Simulation summary

Pt5Ni2Ge4 [P3m1] | r²SCAN | ΔHf: -0.30 eV/atom
AsP3 [#160], -2.25% biaxial strain parallel to (0001) | DFT-LDA | density of states N(E) averaged over approximately EF ± 0.2 eV: 0.141 states/eV per atom
CO2-III [Cmce], at 1 GPa | DFT-LDA | harmonic average of the effective mass of holes over crystal directions: 2.788 m_e
CdSc2CSn [#123] | r²SCAN | incompressibility: 98 GPa
MgMnSe2 [#123], under 2.5 GPa | GGA-PBEsol (remark: not the ground state) | atomic volume: 18.7 Å3/atom
CaS2 [#33] | HSE (remark: doubtful) | harmonic average of the effective mass of holes over crystal directions: 0.733 m_e
CaCuO2 [Cmmm], +3% biaxial strain in the (010) plane | DFT-LDA | density of states N(E) averaged over approximately EF ± 0.2 eV: 0.271 states/eV per atom
Al5GaNP3As2 [Pm] | HSE | theoretical minimum direct band gap: 0.864 eV
Sb3AlN2As2 [#156] | GGA-PBEsol (remark: doubtful: the cell is unstable against strain in DFT) | single-crystal elastic constant C11: 88.05 GPa | single-crystal elastic constant C12: 34.37 GPa | single-crystal elastic constant C13: 6.53 GPa | single-crystal elastic constant C33: 21.83 GPa | single-crystal elastic constant C44: -10.15 GPa
Cu2MoTe4 [#121] | M05-2X | theoretical bandgap: 2.77 eV
CaLaLiIn [P-43m] | PET-MAD-S 1.6 (machine-learned potential) | max. Γ phonon freq. (computed cell): 247.2 cm-1 | configurational energy (F-43m ordering taken as zero): 12.05 meV per atom
Hf2Zr2Al3 [#191], +2% biaxial strain parallel to (0001) | GGA-PBEsol | density of states N(E) averaged over approximately EF ± 0.2 eV: 0.515 states/eV per atom | ΔE vs. the undeformed cell: 10.76 meV per atom | average in-plane stress (σxx + σyy)/2 (tensile > 0): 4.603 GPa
ordered Sn0.5Ge0.5Se [#31], +0.5% [100] uniaxial strain | HSE | theoretical minimum direct band gap: 1.350 eV
Au6BBi2 [#225], at the lattice parameters of Pd6BBi2 | PET-OMat-S (machine-learned potential) | incompressibility: 214 GPa
Ti2MoAl [#123] | DFT-LDA | density of states N(E) averaged over approximately EF ± 0.2 eV: 0.644 states/eV per atom | avg. Fermi velocity vF: 3.648 10⁵ m/s
InAl2N2As [#156], at the lattice parameters of GaAl2N2As | vdW-DF2 | 589 nm extinction coefficient: 2.064 | real refractive index (193 nm): 1.568 | 193 nm extinction coefficient: 1.695